Within RS-DDH, C<sub>4</sub>H<sub>5</sub>N<sub>3</sub>O<sub>2</sub> (P1, triclinic) (under 6 GPa pressure) is found to have a theoretical band gap of 3.85 eV. Within PBEsol, tin oxide (Sn<sub>3</sub>O) (P4/mmm, tetragonal) is found to have a theoretical band gap of 0.00 eV. InAl3PAs3 (Pmm2) (-2.4% uniaxial strain along [001], other dimensions held) was studied in r2SCAN, where its theoretical band gap equals 1.62 eV. cesium silver gold sulfide (Cs<sub>2</sub>AgAuS<sub>2</sub>) (P-6m2, hexagonal) was studied in HSE06, where its theoretical band gap equals 0.00 eV. Within HSE06, cesium gold hydride (Cs<sub>4</sub>AuH<sub>3</sub>) (Pmmm, orthorhombic) is found to have a theoretical band gap of 2.49 eV. Within HSE06+D3(BJ), CI<sub>3</sub>F<sub>3</sub>Ge (C2/m, monoclinic) is found to have a theoretical band gap of 2.63 eV. Within HISS, americium sulfide (AmS<sub>2</sub>) (P2<sub>1</sub>/m, monoclinic) (remark: not the ground state) is found to have a theoretical band gap of 0.00 eV. Within B3LYP+SOC, Sb<sub>2</sub>Se<sub>2</sub>Te (R-3m, rhombohedral) (ε = +2% along [0001], all other strain components zero) is found to have a theoretical band gap of 1.10 eV.